First-principles data

## Ge (Fd-3m) with V on 1.56% of the Ge sites (6.8×10²⁰ cm⁻³), periodic array of neutral dopants, at the undoped r2SCAN lattice, no spin-orbit coupling, conduction band edge taken at L
TASK on r2SCAN geometries results
remark: not checked against measurements
M_tot per dopant: 2.55 Bohr magnetons
V magnetic moment: 2.40 Bohr magnetons
magnetic moment on the nearest neighbors of V: -0.24 Bohr magnetons

## gaseous YEt2(NH2), name: amidodiethylyttrium
G0W0@ωB97X-D3(BJ)//ωB97X-D3(BJ) results
remark: not checked against measurements
E_B of occupied level 13 (numbered from the HOMO, degenerate levels grouped): 24.7 eV
E_B of occupied level 14 (numbered from the HOMO, degenerate levels grouped): 31.3 eV

## α-quartz SiO2(0001) with 9.7 geminal silanols per nm², one impact of a neutral 25 eV Ar atom, incident along the normal, aimed at a point 0.1 Å from the highest Si atom, on a line that passes 1.36 Å from O at the top and 1.42 Å from O 0.2 Å below the top, slab at 0 K, depths below the host's highest atom, negative above it
r2SCAN molecular dynamics results
remark: one trajectory, not a mean
distance between the projectile and the closest atom at time 1.2 fs: 3.31 Å
distance between the projectile and the closest atom at time 7.1 fs: 2.73 Å
distance between the projectile and the closest atom at time 13 fs: 2.22 Å
distance between the projectile and the closest atom at time 20.4 fs: 1.88 Å
distance between the projectile and the closest atom at time 27.6 fs: 1.64 Å
distance between the projectile and the closest atom at time 32.1 fs: 1.68 Å

## interstitially incorporated Sb in amorphous Ta50Si20N30, initial guess: largest voids, structure relaxed, mean across sites
DFT-r2SCAN results
remark: not checked against measurements; a learned potential made the glass; an estimate, as the glass settled further at some sites
solution energy with respect to elemental bulk Sb: 1.82 eV

## rhodium metal (No. 225), Ti_Rh + C_i defect complex, 108 atoms in the defect-free supercell
RPBE on rescaled r2SCAN geometries results
remark: not checked against measurements
binding energy of the lowest-energy configuration found (positive = attractive): 0.092 eV

## rhodium aluminide (No. 221), potassium diffusion by exchange with a vacancy, Rh-site species + V_Rh pair, chemical-potential range cut off by elemental precipitation or spontaneous vacancies, stability against other compounds not imposed
DFT-r2SCAN results
remark: this method missed its lab check; may not be converged with the cell's size; an upper bound; diffusion in real samples may be far faster
activation energy of diffusion with equilibrium vacancies, Rh-rich: 4.87 eV
activation energy of diffusion with equilibrium vacancies, Al-rich: 3.09 eV

## Si on Ga's site with added H near the interface of Al2SiO5 on GaN(0001), in the GaN, 3.5 Å away from interface 1 with Al2SiO5, gallium face (0001)
DFT-r2SCAN results
remark: one site in one model; the passivant doesn't stay bonded at the defect; not checked against measurements
dissociation energy for release of a free H atom, defect charge q = +1 in both initial and final states: -0.63 eV
energy gain upon attaching an isolated hydrogen atom with the electron chemical potential at the VBM of GaN: 2.23 eV
binding energy with respect to free atomic hydrogen for a mid-gap Fermi level in GaN (positive means favourable): 1.05 eV

## HfN (Fm-3m), in tension along [111], other stresses relaxed
RPBE results
remark: not checked against measurements; in r2SCAN an instability sets in before the peak
ε_eng at peak tensile stress: 42.5 %

## (0001)-oriented α-Al2O3 with its surface hydroxylated to 15.3 bridging OH per nm², C atom (in C6H14AlO2; bonded to 3 H and C; one of 4 alike) of the adsorbed product of the step O-H* + Al(OiPr)3 → O-Al(OiPr)2* + iPrOH, adsorbed at a surface density of 0.73 × 10¹⁴ per cm²
HSE06 ΔSCF on r2SCAN+rVV10 geometries results
remark: its lab check passed, but had no case like this; the product may have lower forms
C 1s BE (vs. E_vac of the adsorbate-free surface, one-point calibration to experiment): 288.80 eV

## Cu2Al3 (P-3m1), free-standing 0.61 nm diameter [0001] nanowire, 10 atoms per repeat, as Al6Cu4, 300 K, current along the wire
DFT-r2SCAN results
remark: not checked against measurements; partly reconstructed from the ideal cut
Sharvin conductance at a Fermi-level offset of -0.2 eV: 3.32 G₀
Sharvin conductance at a Fermi-level offset of -0.1 eV: 0.581 G₀
Sharvin conductance at a Fermi-level offset of +0.1 eV: 0.311 G₀
Sharvin conductance at a Fermi-level offset of +0.2 eV: 2.48 G₀

## adsorbate-free RuO2(110), etch step CH3Cl(g) → CH3 (on 1 Ru) + Cl (on 1 Ru) (CH3Cl breaking its C-Cl bond), 1.18 nm² surface cell
rev-vdW-DF2//r2SCAN+rVV10 results
remark: not checked against measurements; its electronic state is in doubt; r2SCAN+rVV10's magnetism here may be an artefact
energy barrier from the adsorbed state: 1.15 eV
E_TS relative to the separated reactants: 0.14 eV
backward reaction barrier: 1.04 eV

## S substituting for O near the interface of amorphous HfO2 on single-layer WS2, 3.0 Å deep in the a-HfO2 layer measured from interface 1, bonded to 3 Hf
TASK results
remark: one site in one model; includes a wider rearrangement of the stack; not converged with the cell's size; the same calculation in HSE06 missed its lab check
U_eff = E(q+1) + E(q−1) − 2E(q) at q = +3: -1.70 eV
U_eff = E(q+1) + E(q−1) − 2E(q) at q = +2: 1.83 eV
U_eff = E(q+1) + E(q−1) − 2E(q) at q = +1: -2.35 eV

## NiCl2(10-14) with one added NiCl2 unit, reaction Ni* + 2 Cl* + en(g) → NiCl2(en)(g) (en = ethylenediamine) at the added Ni atom (originally bonded to 4 Cl), 1.44 nm² cell
HSE06-D3(BJ)//r2SCAN+rVV10 results
remark: not checked against measurements
ΔE_overall per atom removed: -0.83 eV

## interstitially incorporated La in amorphous W39Si23N38, initial guess: largest voids, structure relaxed, mean across sites
DFT-r2SCAN results
remark: this method missed its lab check; a learned potential made the glass; the glass settled further at some sites; some hops end in hardly any well; single hops understate the barrier to diffusion
lowest single-hop migration barrier: 3.81 eV

## protolytic elimination of HCl from ZrCl4 + CH3CH2OH to form Zr(CH3CH2O)Cl3 in the gas phase
PW6B95-D3(BJ)//ωB97X-D3(BJ) results
remark: the same calculation in ωB97M-V missed its lab check on activation energies
activation enthalpy ΔH‡ at 298 K for the singlet pathway from isolated reactants: -0.4 kJ/mol

## splitting of surface-bound SiH3CH3 into surface-bound SiH2CH3 and H on the Ni/Si-terminated (111) face of NiSi already carrying 6.9 adsorbed chlorine atoms per square nanometer, surface cell area 1.16 nm²
RPBE//rev-vdW-DF2 results
remark: the saddle has no imaginary mode on a rigid slab; the surface itself rearranges; any barrier to entering the layer is left out
transition-state energy relative to the gas-phase reactant: 0.99 eV

## amorphous In-Zn oxide (In:Zn = 1:1), In atom (bonded to 5 O; 3.75 Å from the defect) at an O vacancy holding one H (charge +1; as H on metal; the missing O was bonded to 1 In and 3 Zn; nearest metals In at 1.8 Å, Zn at 2.1 Å, Zn at 2.3 Å, Zn at 3.1 Å and Zn at 3.3 Å)
DFT-r2SCAN results
remark: not checked against measurements; a learned potential made the glass; includes a lasting rearrangement of the glass; without the cell's charged background, about 0.2 eV higher per unit of positive charge; with the core hole its sign may differ
In 1s BE shift (initial state only) vs. mean In BE of the defect-free film: 0.40 eV
In 1s BE shift (initial state only, same atom, defective minus pristine): 0.02 eV

## amorphous Ga-Zn oxide (Ga:Zn = 2:1), O atom (bonded to 1 Ga and 3 Zn at 1.84 to 2.27 Å), defect-free, quenched sample 8
HSE06 on r2SCAN geometries results
remark: such values missed their lab check; a learned potential made the glass
¹⁷O NMR quadrupolar coupling parameter C_Q: 2.79 MHz

## Si(111), with one OH on each top Si atom, Hf atom (bonded to 4 Cl, and to 2 O of the surface) of intact adsorbed HfCl4, coverage 0.87 per nm²
PBEsol ΔSCF on r2SCAN+rVV10 geometries results
remark: its lab check passed, but had no case like this; an idealized termination; its calibration, in a metal, may not carry over; less sure, as electrons probably drifted into a level that the hole pulls down; less sure for a transition metal in a compound
Hf 4f7/2 BE (vs. E_vac of the adsorbate-free surface, one-point calibration to experiment): 21.45 eV

## pristine (110) facet of Ta, ordered monolayer of the alcohol C10H5F17O (R-OH → RO* + ½ H2, R = 1H,1H,2H,2H-perfluorodecyl), 2.61 molecules per square nanometre, with 1 in the computational cell
optB88-vdW on rev-vdW-DF2 geometries results
remark: not checked against measurements; noisy by about 0.05 eV
work function Φ of the uncoated substrate: 4.99 eV

## zero-bias junction of FE Hf0.5Zr0.5O2(001) (Pca2_1) with Ti-terminated TiN(111) on both sides, 8 cation planes thick, ordered alloy, rock-salt TiN strained to fit the film, abrupt single-domain model, polarization counted from cubic fluorite, with 1/2 O removed and 1/2 F added for each outermost cation at its top interface, polarized away from the top interface, planes counted from the interface that the polarization points away from
r2SCAN+rVV10 results
remark: not checked against measurements; the film became distorted at an interface
mean QTAIM charge of the cations in cation plane 1: 2.12 e
mean QTAIM charge of the cations in cation plane 2: 2.66 e
mean QTAIM charge of the cations in cation plane 3: 2.67 e
mean QTAIM charge of the cations in cation plane 4: 2.67 e
mean QTAIM charge of the cations in cation plane 5: 2.67 e
mean QTAIM charge of the cations in cation plane 6: 2.64 e

## hexagonal gallium(III) nitride, sulfur–calcium complex (S_N–Ca_Ga), charge +1, spin 1/2, about Cs symmetry, nucleus: N with 3 Ga at 1.95 to 2.02 Å and 1 Ca at 2.22 Å, with the most spin
DFT-HSE06 results
¹⁴N Fermi contact hyperfine constant: 29.4 MHz
nitrogen-14 anisotropic hyperfine parameter (A∥ − a)/2: 36.1 MHz
quadrupolar coupling constant C_Q for nitrogen-14: 3.82 MHz
quadrupole asymmetry parameter: 0.06
spin density integrated over the atom's Voronoi cell: 0.764 electrons
s-projected spin magnetization within the atom's PAW sphere: 0.020 electrons

## solid Cr(C13H15)2 (C13H15 has SMILES CC(C)(C)[c-]1ccc2ccccc21), molecular crystal in the P21/c structure, primitive cell of 2 formula units
r2SCAN+rVV10//rev-vdW-DF2 results
remark: the same calculation in rev-vdW-DF2 missed its lab check on differences between like compounds; melting and decomposition are ignored
base-10 logarithm of the vapor pressure in Pa at 25 °C: -7.8
base-10 logarithm of the vapor pressure in Pa at 150 °C: -0.3
base-10 logarithm of the vapor pressure in Pa at 200 °C: 1.5
base-10 logarithm of the vapor pressure in Pa at 250 °C: 3.0
sublimation point at 1 Torr: 491 K

## the aqueous cleavage of the Si-N bond of SiF2-NH in the ring SiF2NH(SiH2NH) (a cluster model of silicon nitride) by HF with H3O⁺, 3 further explicit waters, etchant at 1 mol/L, its parts already together, associative path
r2SCAN-D4/SMD//B3LYP-D4 results
remark: this method missed its lab check; in ωB97M-V/SMD it lies below a neighboring minimum, so is no barrier from that side
activation free energy ΔG‡ from the isolated reactants to TS1 at 25 °C (H transfer with formation of the Si-F bond): 25.2 kJ/mol

## TiN(111) slab capped by a complete layer of NH in place of the next N plane, C atom (in C4H12NSi; bonded to 2 H, N and C; one of 2 alike) of the adsorbed product of the step N-H* + SiH2(NEt2)2 → N-SiH2(NEt2)* + HNEt2, adsorbed at a surface density of 1.08 × 10¹⁴ per cm²
PBEsol ΔSCF on r2SCAN+rVV10 geometries results
remark: its lab check passed, but had no case like this; an idealized termination; the product may have lower forms; the hole is probably overscreened in this small cell
C 1s binding energy (referenced to the Fermi level, calibrated to one measured line): 287.02 eV

## AlN (P63mc), Y on Al's site at the threading mixed (a+c) dislocation, Burgers vector 1/3⟨11-23⟩, line along [0001], glide plane (1-100), lowest core structure found, one defect per 10.0 Å of line
DFT-r2SCAN results
remark: this method missed its lab check in Si; may not be converged with the cell's size
defect–dislocation binding energy for q = 0, positive for attraction: 2.66 eV

## IrO(MeCp) adsorbed on Ir(100)
RPBE//rev-vdW-DF2 results
remark: the same calculation in rev-vdW-DF2 missed its lab check; an adsorbate's ring lies on the surface, and has nearly left its metal
formation energy (reference phases: Ir(s), CH4(g), H2O(g), H2(g)): 7.23 eV

## amorphous HfO2 with 6.7 F per nm², Al atom (bonded to 3 Cl, and to F of the surface) of intact adsorbed AlCl3, coverage 0.84 per nm²
r2SCAN on r2SCAN+rVV10 geometries results
remark: one small patch, and a learned potential made the glass; the surface is metastable, as it has a lower form
Bader effective charge of aluminum in the ground state: 2.42 e
final-state partial charge on Al from Bader analysis, including the charge of the core hole: 2.67 e
Bader electrons gained by the adsorbate upon core-hole creation (overestimates the charge transfer): 0.16

## HI(a) → H(a) + I(a) step on a tetragonal WSi2(112) slab with Si termination and a pre-existing O adlayer of 14.5 atoms per nm², surface cell area 1.24 nm²
rev-vdW-DF2 results
remark: this method missed its lab check on clean surfaces' barriers; the layer has a lower arrangement that the search missed; the barrier may be too high, as the path starts above the reactants' lowest state; the surface itself rearranges; the layer rearranges into a higher form than its reference, and a lower one may exist; may include a further rebuilding of the surface; the clean surface's value is doubtful
change in transition-state energy from the clean surface, with both energies relative to the gas: 1.92 eV

## cobalt disilicide (No. 225), carbon atoms inserted at random interstitial positions, 2.9 per 100 lattice sites, initial site selected by a machine-learning potential
DFT-PBEsol results
remark: the interstitials may not be on their most stable site; not fully relaxed
ΔE per interstitial, if relaxed instead from a start near Co sites with those atoms pushed between the sites: -0.26 eV
ΔE/interstitial, DFT-search starting site minus original starting site: -0.07 eV

## amorphous-phase Ga2O3, Ga atom (bonded to 5 O; 3.93 Å from the defect) at interstitial H (charge -1; as H on metal; nearest metals Ga at 1.7 Å, Ga at 1.9 Å, Ga at 2.8 Å, Ga at 3.2 Å and Ga at 3.3 Å)
LAK on r2SCAN geometries results
remark: such values missed their lab check; a learned potential made the glass; usually not the lowest form at this charge
⁷¹Ga QCC (C_Q): 7.9 MHz

## gaseous InC6H13O3 in the saturated vapor over solid In2(C4H7O3)2(Me)4 (C4H7O3 has SMILES COC(=O)C(C)[O-]), molecular crystal, space group P21
r2SCAN-D4//rev-vdW-DF2 results
remark: the same calculation in rev-vdW-DF2 missed its lab check on differences between like compounds; melting and decomposition are ignored; this method overstates metal-organics' vapor pressures, on average over tenfold
mole fraction in the saturated vapor at a total pressure of 1 Torr: 1.2e-05